* aqueous cleavage of the Si-C bond of Si(OH)F2-CH2SiH3 (a cluster model of SiC or SiCO) by OH⁻ with N(CH3)4⁺, associative reaction path, 1 M etchant as a preformed complex, 3 added explicit waters: PBE0-D3(BJ)/SMD//B3LYP-D4 (remark: this method missed its lab check) G(reactant complex) − G(separated reactants) at 25 °C -32.8 kJ mol⁻¹, Gibbs free energy of the first transition state (Si-O bond formation and 2 H transfers) relative to the separated reactants at 25 °C 25.8 kJ mol⁻¹, Gibbs free energy of the intermediate (adduct) relative to the separated reactants at 25 °C -33.5 kJ mol⁻¹, ΔG(isolated reactants → transition state 2) for Si–C cleavage accompanied by H transfer at 25 °C 86.3 kJ mol⁻¹, relative Gibbs energy of the post-reaction complex (25 °C, separated reactants as zero) -122.3 kJ mol⁻¹